DFT results

Calculations on Sc<sub>3</sub>Zr<sub>2</sub>NbN<sub>6</sub> (C2/m) with HSE06 yield a calculated energy band gap of 0.00 eV.

Calculations on BiFeCr<sub>2</sub>O<sub>8</sub> (C2/m) with HSE06 yield a calculated energy band gap of 1.61 eV.

With r2SCAN+rVV10, we obtain for CsLaTe<sub>2</sub> (R-3m) a calculated energy band gap of 1.89 eV.

Calculations on C10H4N2S2 (P-1) with HSE06 yield a calculated energy band gap of 2.37 eV.

With HSE06, we obtain for LaPd<sub>3</sub>Rh<sub>4</sub>O<sub>12</sub> (Im-3) a calculated energy band gap of 0.00 eV.

Calculations on Pd12In3Sb (P4/mmm) with HSE06 yield a calculated energy band gap of 0.00 eV.

Calculations on BaIn<sub>2</sub>ThTe<sub>4</sub> (P2/m) with HSE06 yield a calculated energy band gap of 0.42 eV.

With HSE06, we obtain for CsSiH<sub>5</sub> (Imma) a calculated energy band gap of 3.12 eV.